Q: What does r2SCAN+rVV10//rev-vdW-DF2 give for the reaction TiCpCl3* → TiCpCl2* + Cl* on Al-terminated Al3Ti(110) precovered with 7.1 CH3 per nm² (1.4 nm² cell) (remark: the same calculation in rev-vdW-DF2 missed its lab check on clean surfaces' barriers; the layer has a lower arrangement that the search missed; the saddle has no imaginary mode on a rigid slab; the program warned about an electronic state; the search may have missed a lower arrangement of the layer; the layer is metastable; it binds differently on the clean surface)?
A: The E_TS(covered) − E_TS(clean), both relative to the gas phase is 0.98 eV.

Task: estimate the r2SCAN-D4//ωB97X-D3(BJ) result for the gas-phase reaction Rh(NH2)F5 + NH3 → Rh(NH2)2F4 + HF (remark: the same calculation in ωB97M-V missed its lab check on activation energies; spin-contaminated).
Answer: activation enthalpy ΔH‡ at 298 K (quartet pathway, relative to isolated reactants) 19.0 kJ/mol

Task: estimate the r2SCAN+rVV10 result for Br/4H-SiC(11-20) at 7.5 Br per nm², starting from the bare surface (1.07 nm² cell).
Answer: mean net atomic charge (Bader) before modification, surface Si that gains 1 added Br neighbors 2.75 e, Q_Bader (mean, after modification) of surface Si bonded to 1 added Br 2.89 e, ⟨d(Si–C)⟩ of the intact back bonds before modification for surface Si bonded to 1 of the added Br atoms 1.792 Å and mean interatomic distance along intact Si–C back bonds in the modified surface, for surface Si binding 1 added Br 1.849 Å

Task: estimate the DFT (PBEsol) result for NaCl-type MgO supercell (16 f.u.) with 1 B and 1 Li substituting for Mg (lowest arrangement found, stress-free, space group Cm, pseudocubic axes a ≤ b ≤ c) (remark: the same calculation in PBEsol on the r2SCAN+rVV10 structure missed its lab check).
Answer: optical dielectric constant along the a axis 3.16, clamped-ion permittivity along the b axis 3.16 and electronic (ion-clamped) permittivity along c 3.18

Task: estimate the optB86b-vdW on r2SCAN geometries result for silver impurity atoms dissolved in OsAl in Pm-3m, no. 221 (rich limits set by the pure elements or spontaneous vacancies, ignoring other compounds) (remark: the same calculation in r2SCAN missed its lab check; this route is in doubt).
Answer: equilibrium E_a for Os-vacancy-assisted diffusion from the ground-state site, Os-rich 4.08 eV, equilibrium E_a for Al-vacancy-assisted diffusion from the ground-state site, Os-rich 6.83 eV, equilibrium E_a for Os-vacancy-assisted diffusion from the ground-state site, Al-rich 3.34 eV and equilibrium E_a for Al-vacancy-assisted diffusion from the ground-state site, Al-rich 9.04 eV

Q: What does binary-encounter-Bethe (BEB) theory on G0W0 levels//ωB97X-D3(BJ) give for gaseous [CuI]2 (name: copper monoiodide dimer) (remark: not checked against measurements)?
A: The total electron-impact ionization cross section Q_ion(10 eV) is 0.254 Å², the total electron-impact ionization cross section Q_ion(12 eV) is 1.45 Å², the total electron-impact ionization cross section Q_ion(15 eV) is 3.66 Å², the total electron-impact ionization cross section Q_ion(20 eV) is 6.64 Å², the total electron-impact ionization cross section Q_ion(30 eV) is 10.8 Å² and the total electron-impact ionization cross section Q_ion(50 eV) is 14.5 Å².

Q: What does r2SCAN+rVV10//rev-vdW-DF2 give for the bond scission of adsorbed H2O2 that gives OOH* and H* on nickel (111) (remark: the same calculation in rev-vdW-DF2 missed its lab check; only an estimate, as no saddle converged; a reactant or product has no intact minimum; further bonds break past the saddle)?
A: The activation energy (E_a) relative to the adsorbed reactant state is 0.42 eV and the energy of the activated complex relative to the reactant in the gas phase is -0.30 eV.

Q: What does HSE06 ΔSCF on r2SCAN geometries give for a random atom in amorphous In-Ga-Zn-O (In:Ga:Zn = 1:2:1) (defect-free) (remark: not checked against measurements; a learned potential made the glass)?
A: The Zn 2p BE shift vs. the defect-free film's Zn mean (average of 16 sites) is -0.03 eV, the XPS binding-energy shift of Zn 2p from the zinc average in the defect-free film (lowest value among 16 sites) is -0.46 eV, the highest Zn 2p core-level shift among 16 sites, relative to the mean Zn 2p binding energy of the defect-free film is 0.64 eV, the Zn 2p binding energy shift scatter (1σ, 16 sites) is 0.29 eV, the average Zn 2p chemical shift for zinc bonded to 4 O (12 sites, relative to the mean zinc binding energy in the defect-free film) is 0.02 eV and the average Zn 2p chemical shift for zinc bonded to 5 O (3 sites, relative to the mean zinc binding energy in the defect-free film) is -0.26 eV.

Q: What does LAK on r2SCAN geometries give for an O atom (bonded to 1 Ga and 3 Zn; 3.13 Å from the defect) at an O vacancy (charge 0; the missing O was bonded to 1 Ga and 3 Zn; nearest metals Zn at 1.5 Å, Zn at 1.6 Å, Zn at 1.9 Å, Ga at 1.9 Å and Zn at 3.7 Å) in amorphous gallium zinc oxide with an atomic Ga:Zn ratio of 1:1 (remark: such values missed their lab check; a learned potential made the glass)?
A: The C_Q (e²qQ/h) of ¹⁷O is 1.27 MHz.

Q: What does HSE06 hybrid DFT give for interstitial H near the interface of SiO2 on relaxed Si0.25Ge0.75(001) (0.4 Å into the Si0.25Ge0.75 from interface 1, bonded to 2 Si at charge +1, bonded to 1 Si at charge -1) (remark: one site in one model; this method missed its lab check)?
A: The isotropic hyperfine coupling constant A_iso of the 29Si nucleus with the most spin density, charge state 0 is -342.2 MHz.

Task: estimate the PBEsol ΔSCF on r2SCAN+rVV10 geometries result for a surface O atom (bonded to Si, and to V of the adsorbate; accepting an H bond from O; 0.6 Å below the adsorbate-free surface's top heavy atom; one of 2 alike) beside the adsorbed product of the step O-H* + O-VOCl2* → (O)2VOCl* + HCl (earlier: VOCl3 binds at O-H and loses Cl as HCl) on a-SiO2 with OH coverage of 4.1 nm⁻² (coverage 0.69 per nm²) (remark: its lab check passed, but had no case like this; one small patch, and a learned potential made the glass; the surface is metastable, as it has a lower form; the product may have lower forms).
Answer: E_B(O 1s) (adsorbate-free surface E_vac = 0, calibrated to one experimental line) 538.10 eV and O 1s binding energy shift relative to the substrate peak -0.06 eV

Task: estimate the HISS result for near-interface oxygen vacancy in a-Al2O3/a-SiO2 (3.2 Å into the amorphous Al2O3 from interface 2, at a site bonded to 3 Al) (remark: one site in one model; one charge is only metastable; the glass itself may hold the carrier; the same calculation in HSE06 missed its lab check).
Answer: E_t − E_v (0/-1), a-Al2O3 6.57 eV

Task: estimate the LAK on r2SCAN geometries result for an In atom (bonded to 6 O; 2.85 Å from the defect) at interstitial H (charge +1; as a hydroxyl; nearest metals In at 2.5 Å, In at 2.6 Å, In at 2.7 Å, In at 2.8 Å and In at 2.9 Å) in amorphous In2O3 (remark: such values missed their lab check, which had only other elements; a learned potential made the glass).
Answer: C_Q(¹¹⁵In) -223 MHz

Q: What does r2SCAN on HSE06 geometries give for Se on Si's site next to interstitial H in diamond cubic Si in Fd-3m (charge 0, spin 1/2, about C3v symmetry, nucleus: Si with 4 Si at 2.35 to 2.36 Å, 3.76 Å from the atom with the most spin, mean of 6 alike) (remark: the cell is far too small for this state)?
A: The ∫(ρ↑ − ρ↓) dV over the atom's Voronoi cell is 0.014 electrons.

Task: estimate the DFT (PBEsol) result for a kink in the [011]-directed step bounding the (100) terrace of Al (aluminium) in Fm-3m, no. 225 (unreconstructed, from the vicinal (29 -5 3) surface with kinks 11.4 Å apart and terraces 10.3 Å wide, for the Al atom with 11 neighbours within 3.41 Å).
Answer: outward displacement from the bulk position normal to the vicinal surface 0.03 Å and mean signed deviation of bond lengths from their bulk values 0.1 %

Q: What does r2SCAN on HSE06 geometries give for Al on Hf's site next to Al on Hf's site in HfZrO4 in Pc (polar orthorhombic phase, Hf and Zr in alternate (001) planes, charge -1, spin 1/2, about C1 symmetry, nucleus: O with 1 Al at 1.86 Å, 1 Zr at 2.17 Å and 1 Hf at 2.26 Å, 2.86 Å from the atom with the most spin) (remark: this charge is never the stable one)?
A: The ¹⁷O NQCC is 2.24 MHz and the ∫(ρ↑ − ρ↓) dV over the atom's Voronoi cell is 0.040 electrons.

Task: estimate the HSE06//r2SCAN+rVV10 result for the reaction HBr(g) → HBr(surface, split or whole) on hexagonal La2O3(0001) with 11.6 HBr nm⁻² adsorbed on the initially clean surface (1.20 nm² cell) (remark: not checked against measurements; a rebuilt layer, which a real surface needn't reach).
Answer: integral reaction energy at this coverage, averaged from zero coverage -2.00 eV and average reaction energy from 7.5 per nm² to this coverage -1.82 eV

Q: What does HSE06 on r2SCAN+rVV10 geometries give for planar-constrained hexagonal h-AlN with 16.7% of the cations replaced by Zn and 16.7% by Si (clamped to the wurtzite phase's (0001) plane at -2% biaxial strain, one quasi-random Al32Zn8Si8N48 cell) (remark: not checked against measurements)?
A: The energy relative to the wurtzite film is 632.2 meV per formula unit.

Q: What does r2SCAN on HSE06 geometries give for a pair made of carbon on the nitrogen site and lithium on the aluminum site in w-aluminium nitride (charge -2, spin 1/2, about C3v symmetry, nucleus: Li with 3 N at 1.99 to 2.00 Å and 1 C at 2.21 Å, part of the defect, 2.21 Å from the atom with the most spin)?
A: The isotropic hyperfine constant a(⁷Li) is 5.61 MHz, the ⁷Li dipolar hyperfine coupling T (A∥ = a_iso + 2T) is 4.41 MHz, the ⁷Li quadrupolar coupling constant C_Q is -0.26 MHz and the ∫(ρ↑ − ρ↓) dV over the atom's Voronoi cell is 0.074 electrons.

Q: What does HSE06 on r2SCAN geometries give for an O atom (bonded to 2 In and 1 Ga; 3.50 Å from the defect) at an O vacancy (charge +2; the missing O was bonded to 1 In and 2 Ga; nearest metals In at 2.3 Å, Ga at 2.3 Å, Ga at 2.4 Å, In at 2.9 Å and In at 3.4 Å) in amorphous In-Ga-Zn oxide (In:Ga:Zn = 3:2:1) (remark: such values missed their lab check; a learned potential made the glass; includes a lasting rearrangement of the glass)?
A: The C_Q (e²qQ/h) of ¹⁷O is 4.64 MHz.

Q: What does RPBE on r2SCAN geometries give for ruthenium on the aluminum site in IrAl in Pm-3m, no. 221 (remark: not checked against measurements)?
A: The heat of solution of ruthenium (references: bulk Ru and bulk Al) is 3.51 eV.

Q: What does r2SCAN-D4/SMD//B3LYP-D4 with no outer waters give for C6H4O2²⁻ coordination to aqueous [Sc(C6H4O2)(H2O)4]⁺ forming [Sc(C6H4O2)2(H2O)2]⁻ with loss of 2 H2O (ligand, in any protonation state: catecholate) (remark: the same calculation in ωB97M-V/SMD missed its lab check; the method's mean absolute error on like measurements is 10.1 log units)?
A: The binding constant expressed as log10 K at 25 °C is 26.9.

Task: estimate the optB88-vdW//rev-vdW-DF2 result for (CH3)2NNH2* → CH3N(CH2)NH2* + H* on Ru(0001) at a precoverage of 1.3 COD per nm² (1.59 nm² cell, cod: 1,5-cyclooctadiene) (remark: the same calculation in rev-vdW-DF2 missed its lab check on clean surfaces' barriers).
Answer: activation energy (E_a) relative to the adsorbed reactant state 0.72 eV

Q: What does r2SCAN+rVV10 give for a surface Si atom (bonded to 3 N, and to O of the adsorbate; 1.7 Å below the adsorbate-free surface's top heavy atom) beside reacted O2 (split into O (on Si) and H2NO (with NH2 from the slab, with no bond to the surface)) on β-Si3N4(10-10) surface with 4.5 NH2 and 4.5 NH groups per nm² (coverage 0.76 per nm²) (remark: other products may be lower)?
A: The length of the shortest silicon–nitrogen bond is 1.73 Å, the d_max(Si–N) is 1.74 Å and the distance from surface Si to the bonded O atom of the adsorbate is 1.62 Å.

Task: estimate the HSE06 hybrid DFT result for F on O's site next to Si on Ge's site in alpha-quartz GeO2 in P3121 (charge 0, spin 1/2, about C1 symmetry, nucleus: O with 2 Ge at 1.74 to 1.75 Å, 3.37 Å from the atom with the most spin) (remark: this charge is never the stable one).
Answer: p-orbital spin population in the atom's PAW sphere 0.002 electrons

Task: estimate the harmonic transition-state theory on r2SCAN+rVV10//rev-vdW-DF2 result for the dissociation of adsorbed SiCl3CH3 into adsorbed SiCl2CH3 and Cl on Mo/Si-terminated tetragonal MoSi2(110) (remark: the same calculation in rev-vdW-DF2 missed its lab check on barriers; the saddle has no imaginary mode on a rigid slab).
Answer: log10 of the forward rate constant in s⁻¹ at 200 °C 7.8, log10 of the forward rate constant in s⁻¹ at 300 °C 8.6, log10 of the forward rate constant in s⁻¹ at 400 °C 9.2, log₁₀(k_−1/s⁻¹), reverse step, per site with θ = 1 for each reacting adsorbate, T = 300 °C 5.4 and log10 of the reactive sticking coefficient at 300 °C 0.0

Task: estimate the HSE06 on r2SCAN geometries result for an O atom (bonded to 2 Ga and 1 Zn; 3.46 Å from the defect) at an O vacancy (charge +2; the missing O was bonded to 1 In, 1 Ga and 2 Zn; nearest metals Zn at 1.5 Å, Ga at 2.3 Å, In at 2.4 Å, Ga at 3.2 Å and Zn at 3.3 Å) in low-density amorphous structure of InGaZnO4 at 5.53 grams per cubic centimetre (remark: such values missed their lab check; a learned potential made the glass).
Answer: C_Q (e²qQ/h) of ¹⁷O 5.21 MHz

Q: What does PBE0-D3(BJ)/SMD//B3LYP-D4 give for the wet-etch step in which H3PO4 in water breaks the Si-O bond of the SiO2 cluster model SiF3-OSi(OH)3 (1 further explicit water, etchant at 1 mol/L, associative path) (remark: this method missed its lab check; the change with temperature is unreliable)?
A: The log10 of the per-bond transition state theory rate in s⁻¹ at 80 °C in 1 M etchant is 4.4 and the log10 of the per-bond transition state theory rate in s⁻¹ at 160 °C in 1 M etchant is 4.1.

Task: estimate the PBEsol ΔSCF on r2SCAN+rVV10 geometries result for a C atom (in C9H24HfN3; bonded to 3 H and N; one of 3 alike) of the adsorbed product of the step O-H* + Hf(NEtMe)4 → O-Hf(NEtMe)3* + HNEtMe on hydroxylated β-Ga2O3(010) surface with 5.8 terminal and 5.8 bridging OH groups per nm² (coverage 0.73 per nm²) (remark: not checked against measurements; the product may have lower forms).
Answer: C 1s core-level shift (CLS) vs. C bonded to 3 H and N in gas-phase TEMAH, averaged over 4 such atoms -1.01 eV

Task: estimate the harmonic transition-state theory on rev-vdW-DF2 result for the reaction Ta(CH3)3Cl2* → Ta(CH3)3Cl* + Cl* on Si-terminated TaSi2(10-12) precovered with 6.5 CH3 per nm² (1.53 nm² cell) (remark: this method missed its lab check on clean surfaces' barriers; the saddle has no imaginary mode on a rigid slab; the surface itself rearranges; the layer rearranges into a higher form than its reference, and a lower one may exist; may be too fast, as any rise to the separated fragments isn't counted).
Answer: log10 γ (reaction probability per gas-phase collision with the surface, no blocking by the layer, 300 °C) -21.7

Q: What does optB88-vdW//rev-vdW-DF2 give for Mo(C6H6)(ads) on O-precovered Mo(110) with an O areal density of 11.4 × 10^14 cm⁻² (1.75 nm² cell) (remark: the same calculation in rev-vdW-DF2 missed its lab check on clean surfaces; the layer rearranges into a higher form than its reference, and a lower one may exist; the layer has a lower arrangement that the search missed)?
A: The formation energy relative to Mo(s), CH4(g) and H2(g) is 5.92 eV.

Q: What does PBEsol on r2SCAN geometries give for Na migration by the interstitial mechanism in TiC in Fm-3m (remark: not checked against measurements)?
A: The 3D migration barrier is 3.50 eV, the transition-state solution energy of Na, highest saddle, vs. elemental bulk Na is 10.65 eV, the E_int − E_min, with E_int for the true interstitial and E_min for the lowest-energy form, on a host site is 2.85 eV and the E_m for the direct interstitial mechanism, solute never residing on a host site is 0.78 eV.